| Compound | Space group | Case | Method | Remark | A$_{iso}$(²⁹Si) [MHz] | ²⁹Si dipolar hyperfine coupling T (A∥ = a$_{iso}$ + 2T) [MHz] |
|---|---|---|---|---|---|---|
| diamond cubic silicon | Fd$\bar{3}$m | substitutional Pt impurity adjacent to an interstitial O atom ($\mathrm{Pt_{Si}}$–$\mathrm{O_{i}}$), charge +1, spin 1/2, about Cs symmetry, nucleus: Si with 4 Si at 2.35 to 2.36 Å, 5.84 Å from the atom with the most spin, mean of 2 alike | PBEsol on HSE06 geometries | probably depends on the cell's size; the isotropic part lacks core polarization | -7.89 | -2.75 |